DFT results

Within hybrid DFT (HSE06), Rh2Co3Ni (space group C2/m) (remark: without LO-TO splitting) is found to have a highest-frequency Γ mode without LO–TO splitting of 275 cm^-1. MnCd3Se4 (space group P-42m) was studied in PBEsol+DMFT, where its computed bandgap equals 1.42 eV.